{"formula": "LaY3O6", "sg": "Cm", "xc": "r2SCAN+rVV10", "calculated band-gap energy [eV]": 4.48}
{"formula": "D019 Fe3Sn", "sg": "P63/mmc", "case": "+3.6% shear strain between [11-20] and [0001]", "xc": "PBEsol+DMFT", "calculated band-gap energy [eV]": 0.00}